Computed values

| Formula | Symmetry | Case | Theory | Remark | Result |
|---|---|---|---|---|---|
| beta-gallium oxide | - | Ga monovacancy (VGa), spin-1 defect with charge +1, at the gallium site surrounded by 4 oxygen atoms at an average of 1.84 Å, symmetry close to C1 | PBEsol on HSE06 geometries | a lower, rearranged state exists; the state is in doubt | summed spin population Σρ(Ga) -0.01 electrons; summed spin population Σρ(O) 2.01 electrons |
| wurtzite gallium nitride | - | antisite N on the Ga sublattice (NGa), charge state +1, total spin 1/2, approximate point group C3v | DD-PBE0 on HSE06 geometries | - | summed spin population Σρ(Ga) 0.08 electrons; summed spin population Σρ(N) 0.92 electrons |
| IGZO (InGaZnO<sub>4</sub>) | #10 | complex of an O monovacancy and an In monovacancy (VO–VIn), Ga and Zn ordered in rows, charge 0, spin 1/2, on the In site with 6 O at a mean 2.19 Å and the O site with 3 In and 1 Zn at a mean 2.12 Å, about Cs symmetry | DFT-HSE06 | - | summed spin population Σρ(Ga) 0.00 electrons; summed spin population Σρ(In) -0.01 electrons; summed spin population Σρ(O) 1.00 electrons; summed spin population Σρ(Zn) 0.01 electrons |
| alpha-quartz silica | #154 | complex of N incorporated on the O sublattice and Ga incorporated on the Si sublattice (NO–GaSi), +1 charge state, S = 1/2, symmetry close to C1 | r2SCAN on HSE06 geometries | - | summed spin population Σρ(Ga) -0.01 electrons; summed spin population Σρ(N) 0.67 electrons; summed spin population Σρ(O) 0.33 electrons; summed spin population Σρ(Si) 0.01 electrons |